Relaxed structures from a DFT study of an ordered monolayer of the aminosilane C22H49NSi (O-H* + R-SiMe2(NMe2) → O-SiMe2R* + HNMe2, R = octadecyl) on hydroxylated monoclinic HfO2(-111), with 2.3 terminal OH and 2.3 bridging OH per nm²; 2.29 molecules per nm², 1 per cell

They can include metastable forms, forms that only their symmetry keeps from distorting, and reference structures, such as a clean host or a free molecule. Many lattices were held, and may come from another functional. Learned potentials proposed many of the starting structures, and made any amorphous part.

A slab (20 C, 46 H, 12 Hf, 26 O and 1 Si atoms), relaxed in rev-vdW-DF2 with the first 15 atoms held:
105
Lattice="6.2653 3.6776 0 -5.6051 3.6776 0 0 0 60" pbc="T T F"
H 0.147 4.444 1
O 0.931 4.414 1.553
H 1.708 5.996 1.786
O -4.044 3.063 2.193
O 4.985 4.115 2.716
O -1.425 4.201 2.89
O 1.743 1.993 3.307
Hf -2.37 2.307 3.262
Hf 3.756 2.563 3.466
Hf 0.655 3.842 3.483
O 2.648 4.372 3.526
Hf 0.508 0.409 3.786
O 0.212 5.793 4.186
O -0.556 2.245 4.377
O -3.368 3.201 4.727
O 3.699 2.775 5.44
O 1.011 3.828 5.79
O 0.206 0.297 5.946
Hf -0.117 5.657 6.304
Hf -0.266 2.28 6.546
O -1.383 4.089 6.617
O -2.243 1.679 6.686
Hf -3.361 3.486 6.755
Hf 2.756 3.793 7.006
O 1.776 1.794 7.356
O 1.629 5.622 7.517
O 4.541 2.998 7.867
O -0.265 2.545 8.578
O -3.07 3.523 8.922
O 2.415 3.649 9.123
Hf 1.474 1.673 9.502
Hf 4.492 3.201 9.845
O -0.013 5.059 9.752
Hf 1.993 5.604 9.832
Hf -1.265 3.462 10.04
O -5.358 3.77 10.002
O -2.184 1.562 10.364
O -2.355 5.315 10.584
O 0.421 2.706 11.133
H 0.949 3.443 11.543
O 1.744 5.207 11.789
H 5.292 4.004 12.38
H -1.052 6.029 12.548
H -3.669 4.487 12.744
C -0.35 6.76 12.992
Si 1.375 6.01 13.189
H -2.598 3.255 13.485
C -3.618 3.681 13.496
H 0.034 3.327 13.783
H 4.809 3.372 13.957
H -3.766 4.145 14.488
H 2.323 4.196 14.546
C 1.397 4.799 14.633
C 0.18 3.87 14.739
H -1.141 1.52 14.941
H -0.738 4.471 14.89
H 1.505 5.377 15.574
H 1.207 2.23 15.692
C 0.296 2.835 15.86
C -0.92 1.913 15.951
H 4.116 3.084 15.964
H -1.812 2.5 16.244
H 0.162 0.164 16.624
H 0.452 3.351 16.828
C -0.736 0.743 16.917
H -2.473 4.645 16.94
C 4.322 3.484 16.976
H 3.419 4.06 17.256
H -0.195 5.425 17.671
H -0.523 1.131 17.933
C -1.108 5.99 17.941
H -3.545 2.546 17.951
C -2.308 5.042 17.961
H 2.383 1.936 18.212
H -1.244 3.3 18.682
C -2.152 3.878 18.938
C -3.361 2.942 18.97
H 1.68 4.106 18.971
H -0.929 6.379 18.964
H -4.267 3.519 19.234
H 3.972 4.876 19.681
C 3.066 5.454 19.945
H 0.665 1.99 19.998
H -1.976 4.277 19.957
C 1.859 4.517 19.985
H 0.951 5.096 20.238
H 2.937 2.795 20.729
H -3.012 2.176 20.962
C 0.825 2.412 21.01
C 2.021 3.364 20.976
H 5.878 3.593 21.034
H -0.094 2.98 21.249
H -3.699 4.376 21.774
C 0.988 1.27 22.013
H 2.187 3.776 21.991
H -0.757 5.143 22.042
C -0.206 0.316 22.052
H -1.12 0.881 22.32
H 1.551 5.947 22.752
H 1.15 1.693 23.024
C -0.56 5.553 23.047
C 0.636 6.505 23.024
H -1.476 6.071 23.374
H -0.393 4.702 23.727
H 0.813 6.904 24.04

A slab (20 C, 46 H, 12 Hf, 26 O and 1 Si atoms), relaxed in rev-vdW-DF2 with the first 15 atoms held:
105
Lattice="6.2653 3.6776 0 -5.6051 3.6776 0 0 0 60" pbc="T T F"
H 0.147 4.444 1
O 0.931 4.414 1.553
H 1.708 5.996 1.786
O -4.044 3.063 2.193
O 4.985 4.115 2.716
O -1.425 4.201 2.89
O 1.743 1.993 3.307
Hf -2.37 2.307 3.262
Hf 3.756 2.563 3.466
Hf 0.655 3.842 3.483
O 2.648 4.372 3.526
Hf 0.508 0.409 3.786
O 0.212 5.793 4.186
O -0.556 2.245 4.377
O -3.368 3.201 4.727
O 3.711 2.808 5.437
O 1.022 3.837 5.788
O 0.204 0.301 5.951
Hf -0.114 5.658 6.296
Hf -0.264 2.295 6.547
O -1.394 4.088 6.539
O -2.227 1.677 6.741
Hf -3.361 3.493 6.753
Hf 2.755 3.798 7.015
O 1.774 1.806 7.34
O 1.627 5.629 7.522
O 4.503 2.899 7.881
O -0.207 2.717 8.565
O -3.008 3.564 8.904
O 2.428 3.689 9.144
Hf 1.506 1.709 9.474
O 0.229 0.149 9.746
Hf 4.51 3.227 9.84
Hf 2.039 5.684 9.831
O 0.06 5.099 10.017
Hf -1.243 3.49 10.066
O -2.131 1.567 10.302
O -2.355 5.33 10.594
O 0.396 2.576 11.142
H 0.917 3.104 11.777
O 2.054 5.933 11.802
H -0.9 0.645 12.387
H 4.472 2.736 12.417
C 5.214 3.377 12.936
Si 1.222 6.12 13.206
H -0.103 3.983 13.435
H 1.637 3.708 13.783
H 4.74 3.639 13.899
C 0.799 4.42 13.897
H -2.094 2.376 13.995
H -3.68 4.317 14.116
C -3.981 3.319 14.492
C -2.737 2.509 14.886
H 0.591 4.498 14.975
H 3.231 5.164 15.195
H -0.066 2.248 15.327
H -4.61 3.507 15.386
H -1.674 4.183 15.742
C -1.908 3.134 16.009
H 2.149 2.611 16.249
C -0.605 2.382 16.283
H -0.829 1.361 16.647
H -2.517 3.188 16.933
H 0.328 4.183 17.039
H 4.54 2.906 17.218
C 1.748 2.58 17.281
C 0.312 3.101 17.276
H 1.76 1.514 17.576
H 2.666 4.442 17.892
C 4.107 2.864 18.239
C 2.669 3.378 18.204
H 1.277 6.893 18.239
H -0.113 3.032 18.296
H -1.494 5.472 18.523
H -1.293 1.046 18.933
H 2.255 3.365 19.232
C 4.993 3.65 19.205
H -2.662 3.526 19.296
C 0.836 6.842 19.256
H 0.856 5.772 19.539
H 1.025 1.357 19.941
H 4.556 3.591 20.222
C -4.564 3.966 20.229
C -3.117 3.482 20.306
H -0.353 3.879 20.351
H -3.1 2.413 20.595
H -2.282 5.357 20.993
H -5.016 3.922 21.24
C -2.26 4.288 21.282
C -0.81 3.81 21.357
H 1.936 4.143 21.406
H -0.79 2.736 21.626
H 0.029 5.669 22.076
H -2.713 4.241 22.292
C 0.044 4.597 22.35
C 1.492 4.112 22.42
H 4.274 4.475 22.42
H 1.51 3.047 22.724
H 2.342 5.99 23.064
C 3.812 4.437 23.421
H -0.414 4.534 23.357
C 2.366 4.928 23.373
H 3.866 3.392 23.769
H -1.835 1.372 24.097
H 1.926 4.896 24.387

A slab (20 C, 46 H, 12 Hf, 26 O and 1 Si atoms), relaxed in rev-vdW-DF2 with the first 15 atoms held:
105
Lattice="6.2653 3.6776 0 -5.6051 3.6776 0 0 0 60" pbc="T T F"
H 0.147 4.444 1
O 0.931 4.414 1.553
H 1.708 5.996 1.786
O -4.044 3.063 2.193
O 4.985 4.115 2.716
O -1.425 4.201 2.89
O 1.743 1.993 3.307
Hf -2.37 2.307 3.262
Hf 3.756 2.563 3.466
Hf 0.655 3.842 3.483
O 2.648 4.372 3.526
Hf 0.508 0.409 3.786
O 0.212 5.793 4.186
O -0.556 2.245 4.377
O -3.368 3.201 4.727
O 3.697 2.768 5.438
O 1.009 3.827 5.789
O 0.206 0.297 5.944
Hf -0.115 5.656 6.299
Hf -0.268 2.278 6.555
O -1.381 4.089 6.622
O -2.245 1.68 6.682
Hf -3.359 3.49 6.755
Hf 2.753 3.794 6.996
O 1.773 1.792 7.359
O 1.632 5.626 7.513
O 4.544 3.007 7.849
O -0.274 2.529 8.592
O -3.068 3.527 8.935
O 2.412 3.644 9.105
Hf 1.474 1.676 9.512
O -0.02 5.049 9.714
Hf 4.492 3.201 9.817
Hf 1.985 5.596 9.82
O -5.36 3.764 10.012
Hf -1.264 3.461 10.062
O -2.194 1.545 10.358
O -2.344 5.337 10.6
O 0.434 2.713 11.13
H 0.946 3.455 11.556
O 1.704 5.167 11.768
H 0.203 0.762 12.708
H -2.522 3.852 12.667
H -1.849 2.194 12.932
Si 1.931 5.908 13.234
C -2.586 2.933 13.284
H 5.265 3.245 13.277
C 0.687 7.3 13.428
H 3.019 3.135 13.805
H -2.305 3.228 14.306
H 0.065 0.374 14.445
H 0.727 4.111 14.405
C 1.677 4.645 14.607
C 2.817 3.634 14.775
H 3.75 4.168 15.041
H -1.525 4.936 15.059
H 1.646 1.979 15.511
H 1.516 5.188 15.56
C 2.537 2.558 15.824
H -0.904 2.644 16.008
C -1.894 5.282 16.042
H -3.175 3.599 16.502
H -1.047 5.828 16.499
H 2.263 3.04 16.783
C -2.259 4.076 16.909
H -0.288 0.343 17
C -1.157 3.023 17.018
H -0.231 3.492 17.402
H 3.776 5.077 17.55
C -1.545 1.849 17.917
H -2.535 4.425 17.924
C -0.472 0.764 18.009
H 1.029 5.464 18.028
H 0.487 1.219 18.324
H 4.449 2.881 18.682
H -1.767 2.229 18.934
C 5.427 3.314 18.973
C 0.869 5.882 19.043
H 1.698 3.22 19.063
H 1.843 6.313 19.345
H -0.481 4.32 19.697
H 5.276 3.738 19.986
C 0.492 4.753 20.001
C 1.54 3.643 20.076
H -3.255 4.648 20.098
H 2.515 4.075 20.375
H 0.188 2.09 20.741
C 1.165 2.517 21.039
H 0.33 5.172 21.015
C 2.207 1.401 21.109
H -2.561 2.429 21.149
H -2.418 5.505 21.396
H -4.747 3.53 21.79
H 1.013 2.937 22.053
C -3.77 3.961 22.084
C -2.728 2.846 22.162
H 4.364 3.841 22.177
H -1.755 3.271 22.477
H 2.172 4.973 22.791
H -3.92 4.393 23.093
C 3.144 5.39 23.111
C 4.188 4.276 23.175
H -1.11 0.98 23.542
H 3.873 3.458 23.844
H 2.979 5.805 24.123
